Computed values

When interstitial hydrogen in amorphous indium silicon oxide (In:Si = 14:1) (152-atom sample no. 6) is calculated with HISS (remark: a learned potential made the glass; not checked against measurements; the trap may ionise in a larger cell), the energy separation EC − ET for the +1/-1 transition between the lowest-energy sites of the two charge states is -0.94 eV.
We ran PBEsol on HSE06 geometries on the P_{Si}–Ti_{Si} complex in beta-silicon nitride (charge 0, spin 1/2, about C1 symmetry, nucleus: Ti with 4 N at 1.91 to 1.98 Å, part of the defect and with the most spin) and found that its integrated spin magnetization in the atom's Voronoi volume is 0.722 electrons.